Calculated properties

[PW6B95-D3(BJ)//ωB97X-D3(BJ)] pre-reactive complex in the gas-phase reaction of RuF5 with CH3CH(CH3)OH forming Ru(CH3CH(CH3)O)F4 and HF, S = 3/2 (remark: not checked against measurements): relative enthalpy at 298 K (vs. separated reactants) = -167.6 kJ mol⁻¹
[RPBE] diffusion of the pair of substitutional As and a vacancy on Si sites along the (101) twin boundary in C54 TiSi2, in the a<b<c setting (remark: not checked against measurements): migration barrier along [010] = 1.76 eV, migration barrier along [-101] = 1.71 eV, migration barrier along the easiest direction, referenced to bulk = 1.02 eV, migration barrier in the easiest direction minus the bulk's, plus the segregation energy = -0.11 eV
[HSE06 hybrid DFT] hexagonal La2O3 (space group P-3m1), vacancy of O, charge -2, spin 1, on the O site with 4 La at a mean 2.39 Å, about C3v symmetry, nucleus: O with 4 La at 2.35 to 2.48 Å, 8.49 Å from the atom with the most spin: isotropic part of the ¹⁷O hyperfine tensor = 2.42 MHz, anisotropic part b of the ¹⁷O hyperfine interaction (A∥ = a_iso + 2b) = 0.17 MHz, ¹⁷O NQCC = -0.54 MHz, η = 0.00, integrated spin magnetization in the atom's Voronoi volume = -0.003 electrons, spin-up minus spin-down s occupation in the atom's PAW sphere = -0.001 electrons
[PBEsol on r²SCAN+rVV10 geometries] slab model of the monoclinic HfO2 (-111) surface (P21/c, free-standing, 6 cation layers), with 2 H2O taken up on each face, doped with 1 Al for Hf and 1 interstitial H per 44 Å² cell, dopants in the second cation layer (remark: not checked against measurements): ΔE_sol(Al) (corundum + H2O in, monoclinic HfO2 out) = 0.896 eV per Al
[TASK] N vacancy near the interface of SiO2 on Si3N4 (model 2), z = 0.0 Å into amorphous Si3N4, with z = 0 at interface 1 (remark: one site in one model; one charge is only metastable; the glass itself may hold the carrier; the defect moves or rebonds away from this site; includes a wider rearrangement of the stack; its rebonding leaves an atom further out short of a bond; an unsure charge correction; the same calculation in HSE06 missed its lab check): E(+3/+1) − E_V, with E_V of amorphous Si3N4 = -0.09 eV
[RPBE//rev-vdW-DF2] Ta(HCl)NCl3* dissociation into TaNCl3* + HCl* on the nitrogen-terminated (10-11) surface of ε-TaN (remark: a reactant or product has no intact minimum; the top lies below the separated reactants or products): intrinsic activation energy of the surface step, from the adsorbed reactant = -0.05 eV
[G0W0@ωB97X-D3(BJ)//ωB97X-D3(BJ)] gaseous CF2ClCF2Cl, name: 1,2-dichlorotetrafluoroethane (remark: not checked against measurements): binding energy of occupied level 21, counted from the highest, with levels of like energy grouped = 39.0 eV, binding energy of occupied level 22, counted from the highest, with levels of like energy grouped = 41.0 eV
[DD-RSH-CAM] AlGaSb2 (space group P-4m2), B in an interstitial position, ordered alloy (remark: a lower state may be missing; a further charge may be stable; this method missed its lab check): lowest stable charge state = -1 e
[r²SCAN on r²SCAN+rVV10 geometries] HfS2, P-3m1 phase, with 2.08% of S replaced by N (6.2 × 10^20 cm^-3), bulk layered material, ordered neutral dopants, lattice constants fixed at pristine r2SCAN+rVV10 values, SOC neglected (remark: the same calculation in HSE06 missed its lab check): rigid-band optical mass of the undoped host at the same hole density = 0.843 mₑ, unscreened plasma energy of the undoped host in the rigid-band approximation at the same hole concentration = 1.01 eV
[BEEF-vdW on rev-vdW-DF2 geometries] bare AlN(10-10), ordered monolayer of the sulfonic acid C6H6O3S (R-SO3H → RSO3* + H*, R = phenyl, H* on a surface anion) (remark: this kind of calculation missed its lab check): surface coverage that minimizes the energy per molecule (out of 2.59, 3.24 and 4.32) = 2.59 molecules/nm²
[HSE06 hybrid DFT] interstitial germanium close to the interface of a HfO2/SiO2 bilayer on (001)-oriented Si0.75Ge0.25 biaxially strained to the Si lattice constant, 7.0 Å into the Si0.75Ge0.25 from interface 4, the lower (001) face of Si0.75Ge0.25 against SiO2, bonded to 2 Ge + 4 Si at charge +2, bonded to 3 Si at charge -2 (remark: one site in one model): total spin magnetization in charge state +2 = 0.00 μ_B, shortest bond distance from the Ge atom, to a neighbouring Si, charge state +2 = 2.492 Å, Q(Ge) from IAO analysis, charge state +2 = 0.23 e
[DD-PBE0 on HSE06 geometries] MgO (space group Fm-3m), F on O's site next to a vacancy of Mg, charge +1, spin 1, about Cs symmetry, nucleus: O with 5 Mg at 2.13 to 2.24 Å, 2.96 Å from the atom with the most spin (remark: HSE06, which gave the structure, may spread the hole too far): isotropic part of the ¹⁷O hyperfine tensor = -25.6 MHz, anisotropic part b of the ¹⁷O hyperfine interaction (A∥ = a_iso + 2b) = -60.4 MHz, ¹⁷O NQCC = -15.4 MHz, integrated spin magnetization in the atom's Voronoi volume = 0.822 electrons
[r2SCAN meta-GGA] amorphous In-Ga oxide (In:Ga = 2:1), In atom (bonded to 5 O; 2.63 Å from the defect) at an O vacancy holding two H (charge +2; as one H on metal and a hydroxyl; the missing O was bonded to 2 In and 1 Ga; nearest metals Ga at 1.9 Å, In at 2.2 Å, In at 2.2 Å, In at 3.4 Å and In at 3.7 Å) (remark: not checked against measurements; a learned potential made the glass; without the cell's charged background, about 0.2 eV higher per unit of positive charge; with the core hole its sign may differ): In 1s XPS binding energy shift (initial-state approximation) referenced to the mean of all In sites in the defect-free film = 0.29 eV, initial-state In 1s core-level binding energy shift relative to the same atom in the defect-free structure = 0.24 eV
[r2SCAN meta-GGA] a-GaZnO (Ga:Zn = 5:1), O atom (bonded to 3 Ga; 3.60 Å from the defect) at interstitial H (charge +1; as a hydroxyl; nearest metals Ga at 2.4 Å, Zn at 2.5 Å, Zn at 2.5 Å, Ga at 2.6 Å and Ga at 2.8 Å) (remark: such values missed their lab check; a learned potential made the glass): ¹⁷O C_Q = 5.15 MHz, quadrupole asymmetry parameter η = 0.63
[HSE06-D3(BJ)//r²SCAN+rVV10] α-cristobalite SiO2(101) with 4.9 single silanols per nm², reaction O-GeH3* + NH3 → O-GeH2(NH2)* + H2 (co-reactant's ligand exchange; following O-H* + Ge2H6 → O-GeH3* + GeH4; the grafted Ge is bonded to one O of the surface; GeH3 = germyl), 1.63 nm² cell (remark: not checked against measurements): adsorption energy prior to reaction (negative values indicate binding) = -0.71 eV, energy of the separated products relative to the separated reactants = -0.31 eV, energy of reaction with all products still adsorbed, relative to the isolated reactants = -0.39 eV, gaseous product desorption energy = 0.07 eV
[DD-r²SCAN] ZrHfO4 (space group Pc), defect pair of Al at the Zr position and H in an interstitial position, net magnetization 0 μB (q = 0), 1 μB (q = -1) (remark: one charge is never the lowest (negative U); the host also self-traps holes; such values missed their lab check): E_em for hole capture at q = -1 (vertical, if radiative) = 4.64 eV
[r2SCAN meta-GGA] amorphous form of InGaZnO4, O atom (neighbours Ga at 1.85 Å (which has 4 O), Ga at 1.98 Å (5 O), In at 2.25 Å (5 O); 2.39 Å from the defect) at an O vacancy (charge +2; the missing O was bonded to 2 Ga and 1 Zn; nearest metals Zn at 2.1 Å, Ga at 2.4 Å, Zn at 2.9 Å, Ga at 2.9 Å and In at 3.1 Å) (remark: such values missed their lab check; a learned potential made the glass): ¹⁷O C_Q = -3.74 MHz, quadrupole asymmetry parameter η = 0.73
[PBEsol on r²SCAN geometries] interstitial Ga in amorphous Ta40W35Si25, inserted into the largest voids, then relaxed, average over sites (remark: not checked against measurements; a learned potential made the glass; an estimate, as the glass settled further at some sites; the glass settled further at some sites): incorporation energy with respect to bulk Ga = 0.57 eV
[r²SCAN+rVV10] amorphous Zn2SiO4, reaction Zn-O + H2 → Zn-H + H-O of one molecule with one Zn-O bond, at one 3.36 Å bond picked for a low transition state, with the attacked Zn bonded to 3 O, and the leaving O to 1 Si and 2 Zn at angles of 65°, 113° and 139° to the bond, with the molecule beside it, before it reacts (remark: a learned potential made the glass; other bonds change too): internuclear distance r between the attacked zinc and the leaving oxygen = 3.29 Å, interatomic distance from the attacked Zn center to the attacking H of the reacting molecule = 2.18 Å, d(H_attacking–H_transferred) = 0.76 Å, r(leaving O···transferred H) = 2.21 Å
[HSE06 hybrid DFT] HfSiO4 (space group I41/amd), P on Si's site next to a vacancy of Hf, charge 0, spin 1/2, about C1 symmetry, nucleus: O with 1 Si at 1.61 Å and 2 Hf at 2.12 to 2.28 Å, 2.75 Å from the atom with the most spin (remark: this charge is never the stable one): ¹⁷O A-tensor eigenvalue of smallest magnitude = 2.89 MHz, ¹⁷O A-tensor eigenvalue of intermediate magnitude = 3.06 MHz, largest-magnitude principal value of the ¹⁷O hyperfine tensor = -9.20 MHz, core contribution to the ¹⁷O Fermi contact term = 3.12 MHz
[G0W0@ωB97X-D3(BJ)//ωB97X-D3(BJ)] gaseous SiF3(NH3), name: amminetrifluorosilicon (remark: not checked against measurements): binding energy of occupied level 1, counted from the highest, with levels of like energy grouped = 8.4 eV, binding energy of occupied level 2, counted from the highest, with levels of like energy grouped = 13.2 eV, binding energy of occupied level 3, counted from the highest, with levels of like energy grouped = 13.8 eV, binding energy of occupied level 4, counted from the highest, with levels of like energy grouped = 14.3 eV, binding energy of occupied level 5, counted from the highest, with levels of like energy grouped = 14.7 eV, binding energy of occupied level 6, counted from the highest, with levels of like energy grouped = 15.0 eV
[rev-vdW-DF2 with HSE06 band edges] fluorite CeO2, K in an interstitial position, atoms exchanged with reservoirs of the pure elements (remark: a lower state may be missing; not checked against measurements): formation energy (E_F = E_g/2) = 1.93 eV, lowest-formation-energy charge state at midgap = 1 e
[transition-state theory on r²SCAN+rVV10] otherwise H-passivated Si(001)-2×1 surface with non-rebonded SB steps, reaction SiCl3* + H* → SiCl2* + HCl(g) (elimination from an adsorbed fragment; the group's Cl leaves with the other site's H) at two neighbouring atoms of a step's edge (Si-SiCl3 and Si-H), surface cell area 4.73 nm² (remark: not checked against measurements; a lower path may exist): log k (base 10, s⁻¹), 400 °C = -9.1, log k (base 10, s⁻¹), 600 °C = -3.8, log k (base 10, s⁻¹), 800 °C = -0.4, log k (base 10, s⁻¹), 1000 °C = 1.9
[ωB97M-V//ωB97X-D3(BJ)] gas-phase dissociation MgCp(tBu)⁺ → MgCp⁺ + tBu (remark: not checked against measurements): ΔE_diss(0 K) = 1.63 eV